DFT results

HSE06 predicts that Mg3SrGeN4 [Cm] has a computed min. direct gap of 2.45 eV. r²SCAN predicts that zeta-Mn2N [Pbcn] has a magnetic moment per atom of 0.00 μB per atom. r²SCAN predicts that HgCu2SiTeS3 [Cm] has a bulk modulus of 69 GPa. r²SCAN+rVV10 gives YAs3Te6 [P2_1/m] a G of 16 GPa and an E-modulus of 41 GPa. r²SCAN+U predicts that O'3-NaNiO2 [C2/m] has a G of 81 GPa and an E-modulus of 199 GPa. r²SCAN predicts that the (103) surface of Tl-1212 Cu2CaSr2TlO7 has a specific surface energy of 1.07 J m-2. G₀W₀@r²SCAN, before the exciton gives MoWCa2O8 [I-4] a one-shot GW bandgap before subtracting the exciton binding energy of 6.02 eV. r²SCAN gives Y2CaSe2S2 [P2/m] a computed band gap Eg of 1.86 eV. r²SCAN predicts that PdCr3N [P-4m2] (nonmagnetic calculation) has a computed band gap Eg of 0.00 eV. r²SCAN gives the (131) surface of Ga7Ni2Y3 [Cmmm] (nonmagnetic calculation) a specific surface energy of 1.30 J m-2. PBEsol+DMFT at 600 K with a fixed double counting, paramagnetic gives Pd13Ni2 [P-1] a computed paramagnetic-phase band gap from dynamical mean-field theory of 0.0 eV, a DMFT mass enhancement 1/Z of 1.43, a γ_DMFT per f.u. of 118.0 mJ/(mol K²), a largest DMFT instantaneous on-site magnetic moment (z component) of 1.08 μB and a largest long-time local moment (z component, paramagnetic DMFT) of 0.71 μB. r²SCAN+rVV10 predicts that the (100) surface of beta-TeI has a specific surface energy of 0.19 J m-2. the RPA on formation and cohesion (on r²SCAN's orbitals) predicts that GaCoFe [P-3m1] has a cohesive energy in the random-phase approximation of 3.88 eV/atom. r²SCAN gives NiCo3DyC [P6/mmm] a formation energy from the elements of -0.12 eV/atom. r²SCAN+rVV10 gives MgLiAs [P4/nmm] a volume of 19.8 Å3/atom. r²SCAN+U+rVV10 predicts that β-MoFeO4 has a volume of 13.6 Å3/atom.